{"compound": "orthorhombic LaTaO4", "system": "neutral V(O) defect (site 2 of 4), vs. pure elements, 24 atoms/cell", "method": "DFT (PBE)", "remark": "doubtful: it includes the strain energy of another functional's geometry", "formation energy [eV]": 6.34}